{"compound": "tetragonal TaNb2O6(001) slab", "space_group": "P42/mnm, no. 136", "system": "17.5 Å thin film", "method": "r2SCAN", "surface formation energy [J/m2]": 1.30}
{"compound": "Sr2SiO4", "space_group": "Fddd", "system": "(001) surface, 12.9 Å film", "method": "SevenNet-l3i5 (machine-learned potential)", "surface formation energy [J/m2]": 0.69}
{"compound": "monoclinic ZnInGeAs3(010) slab", "space_group": "Cm, no. 8", "system": "6.1 Å thin film", "method": "r2SCAN+D3(BJ)-ATM", "surface formation energy [J/m2]": 0.76}
{"compound": "cubic Cs2AgIrCl6(110) slab", "space_group": "Fm-3m, no. 225", "system": "7.1 Å thin film", "method": "HSE06", "surface formation energy [J/m2]": 0.20}
{"compound": "hexagonal YCuIn(10-10) slab", "space_group": "P-62m, no. 189", "system": "6.4 Å thin film", "method": "r2SCAN", "surface formation energy [J/m2]": 1.47}
{"compound": "tetragonal BaMgPtGe2(100) slab", "space_group": "I-4m2, no. 119", "system": "8.8 Å thin film", "method": "HSE06", "remark": "doubtful: it includes the strain energy of another functional's geometry", "surface formation energy [J/m2]": 0.80}
{"compound": "Sn2Se3", "space_group": "Pnma", "system": "(001) surface, 21.4 Å film", "method": "optB86b-vdW", "remark": "doubtful: it includes the strain energy of another functional's geometry", "surface formation energy [J/m2]": 0.23}
{"compound": "orthorhombic SrCaGa2(010) slab", "space_group": "Amm2, no. 38", "system": "8.5 Å thin film", "method": "r2SCAN", "remark": "doubtful: it includes the strain energy of another functional's geometry", "surface formation energy [J/m2]": 0.71}
{"compound": "trigonal TaNbN(10-10) slab", "space_group": "P-3m1, no. 164", "system": "10.7 Å thin film", "method": "MACE-MPA-0 (machine-learned potential)", "surface formation energy [J/m2]": 2.39}
{"compound": "NbIrIn", "space_group": "P-62m", "system": "(10-10) surface, 6.7 Å film", "method": "r2SCAN", "surface formation energy [J/m2]": 2.16}
{"compound": "trigonal Mn2Fe3Al4(10-10) slab", "space_group": "P-3m1, no. 164", "system": "14.1 Å thin film", "method": "PET-OMat-S (machine-learned potential)", "surface formation energy [J/m2]": 2.00}
{"compound": "orthorhombic TiWB2(010) slab", "space_group": "Pmc21, no. 26", "system": "13.4 Å thin film", "method": "r2SCAN+SOC", "surface formation energy [J/m2]": 4.12}
{"compound": "Ir3Ni", "space_group": "I4/mmm", "system": "(100) surface, 5.6 Å film", "method": "optPBE-vdW", "remark": "doubtful: it includes the strain energy of another functional's geometry", "surface formation energy [J/m2]": 2.78}
{"compound": "tetragonal Cd5SSe4(100) slab", "space_group": "I-4, no. 82", "system": "19.1 Å thin film", "method": "PBEsol", "surface formation energy [J/m2]": 0.63}
{"compound": "rhombohedral Hf2ZrTiN4(11-20) slab", "space_group": "R-3m, no. 166", "system": "4.7 Å thin film", "method": "HSE06", "remark": "doubtful: it includes the strain energy of another functional's geometry", "surface formation energy [J/m2]": 2.99}
{"compound": "stannite Cu2HgGeS4", "space_group": "I-42m", "system": "(100) surface, 5.5 Å film", "method": "r2SCAN+SOC", "remark": "doubtful: it includes the strain energy of another functional's geometry", "surface formation energy [J/m2]": 0.63}
{"compound": "monoclinic Mn2TiSe4(010) slab", "space_group": "Cm, no. 8", "system": "7.0 Å thin film", "method": "r2SCAN", "surface formation energy [J/m2]": 0.36}
{"compound": "rhombohedral AlBiS2(11-20) slab", "space_group": "R-3m, no. 166", "system": "8.7 Å thin film", "method": "rev-vdW-DF2", "remark": "doubtful: it includes the strain energy of another functional's geometry", "surface formation energy [J/m2]": 0.68}
{"compound": "rhombohedral V2WMo2(0001) slab", "space_group": "R-3m, no. 166", "system": "4.4 Å thin film", "method": "r2SCAN", "surface formation energy [J/m2]": 3.13}
{"compound": "wurtsalt ZnZrN2", "space_group": "P3m1", "system": "(11-20) surface, 9.8 Å film", "method": "LDA", "remark": "doubtful: it includes the strain energy of another functional's geometry", "surface formation energy [J/m2]": 1.69}
{"compound": "Ca2HfPbO6", "space_group": "P21/c", "system": "(010) surface, 5.8 Å film", "method": "PBEsol", "surface formation energy [J/m2]": 1.13}
{"compound": "tetragonal RuPtNi3Al5(110) slab", "space_group": "P4mm, no. 99", "system": "4.2 Å thin film", "method": "PET-OMat-S (machine-learned potential)", "surface formation energy [J/m2]": 1.61}
{"compound": "orthorhombic PbN3Br(010) slab", "space_group": "Pnma, no. 62", "system": "8.4 Å thin film", "method": "HSE06", "surface formation energy [J/m2]": 0.09}
{"compound": "tetragonal SrPt2ZnGe(100) slab", "space_group": "I-4m2, no. 119", "system": "8.7 Å thin film", "method": "HSE06", "remark": "doubtful: it includes the strain energy of another functional's geometry", "surface formation energy [J/m2]": 0.96}